formula & case & method & remark & result \\
\hline
clean molybdenum (110) surface & reaction Hf(OiPr)4 → Hf(OiPr)3* + OiPr* (Hf(OiPr)4 = tetraisopropoxohafnium), 1.54 nm² surface unit cell, gas-phase pressure of 10 Pa & transition-state theory on r²SCAN+rVV10 & this method missed its lab check on sticking probabilities; the product can fall back, so it assumes a further step that takes 1 s & log10 of the net rate per site in s⁻¹, ignoring competing reactions (150 °C) 3.6; log10 of the net rate per site in s⁻¹, ignoring competing reactions (250 °C) 3.2; log10 of the net rate per site in s⁻¹, ignoring competing reactions (350 °C) 2.9; log10 of the net rate per site in s⁻¹, ignoring competing reactions (450 °C) 2.7 \\
a-InGaZnO₄ (cooling rate 270 K/ps) & Ga atom (with a share of the trapped electrons; neighbours O at 1.89, 1.92, 2.09 and 2.28 Å; nearest metal In at 3.01 Å; 1.72 Å from the defect) at an O vacancy (charge 0; the missing O was bonded to 2 In and 1 Ga; nearest metals Ga at 1.7 Å, In at 2.0 Å, In at 2.5 Å, Zn at 2.9 Å and In at 3.0 Å) & LAK on r²SCAN geometries & such values missed their lab check; a learned potential made the glass & quadrupole coupling C_Q of ⁷¹Ga 18.0 MHz; field-gradient asymmetry η 0.51 \\
interstitial F at the metastable form of the coincidence interface of C54 TiSi2(001) with N-terminated wurtzite AlN(000-1) & one solute in every 0.79 nm², 4:9 surface cells coincident, 0.1° twist, AlN lattice strained by 2.5% and 1.9%, axes ordered from a (shortest) to c (longest) & r2SCAN meta-GGA & this method missed its lab check; an idealized interface, with no sites tried inside the AlN; the clean interface may be only metastable; a lower, rearranged form on a fracture surface isn't counted; the conductor would break within itself first & Rice-Wang change in the work of separation per solute atom (negative if embrittling) (solute on the TiSi2 fracture surface) -0.95 eV; change in the work of separation per area (solute on the TiSi2 fracture surface) -0.19 J/m² \\
interstitial O in a stack of monoclinic HfO2(010) between TiN(001) electrodes with 7.5 more O per nm² & in the electrode's outer plane at interface 2, 9.4×10¹³ per cm² & HSE06 hybrid DFT & one site in one model; the defect moves or rebonds away from this site; includes a wider rearrangement of the stack; only its sign was checked against measurements & shift of the electron barrier (positive if the effective work function rises) -0.01 eV \\